DFT results

Crystal	Symmetry	System	Functional	Result
GdAg14Cd6InSn6Te14Se14	P1	-	r2SCAN+rVV10	D_calc 5.90 g/cm^3; energy above the lowest-energy combination of other phases 79 meV per atom; cohesive energy 3.07 eV atom⁻¹
AgHgZnGaSe4	I-4	-	r2SCAN+rVV10	D_calc 6.32 g/cm^3; energy above the lowest-energy combination of other phases 9 meV per atom; cohesive energy 2.95 eV atom⁻¹
Pa2ZrN3	Immm	-	DFT-r2SCAN	net spin moment 0.00 μ_B/atom
BaSc2O	P-4m2	no spin	DFT-r2SCAN	formation energy from the elements -1.50 eV atom⁻¹
Sr2LuNbO6 double perovskite	-	-	DFT-HSE06	calculated bandgap energy 4.88 eV
LiSrCdAsS	P-3m1	-	r2SCAN+rVV10	formation energy from the elements -1.31 eV atom⁻¹
K2VSbSe2S3(011)	P21/m	slab: large	the study of adsorption in HSE06+D4 (starting from r2SCAN+rVV10's structures)	hydrogen adsorption energy E_ads at the HSE06-D4 level -0.21 eV
Sc2Hf2ZrSi3(001)	Cmcm	-	DFT-r2SCAN	WF 3.08 eV
K2Sn2W3O12	I213	-	DFT-r2SCAN	D_calc 4.62 g/cm^3; energy above the lowest-energy combination of other phases 54 meV per atom; cohesive energy 5.62 eV atom⁻¹
Pb4LaTe5	I4/mmm	(112) surface	DFT-r2SCAN	surface energy σ 0.29 J m-2
gamma-YDS	-	-	an estimate of Ce³⁺'s light (r2SCAN+U ΔSCF and a learned potential's force constants, scaled to measurement)	estimated E_em (Ce³⁺, 5d→4f) 3.34 eV
TiFeSb	P63mc	-	DFT-r2SCAN	highest magnetic moment on any atom 2.14 μB; magnetic polarization J 0.00 T; magnitude of the spin polarization at the Fermi level 0.00 %; magnetic energy difference ΔE = E_other − E_FM (lowest-energy other order) -16 meV per magnetic atom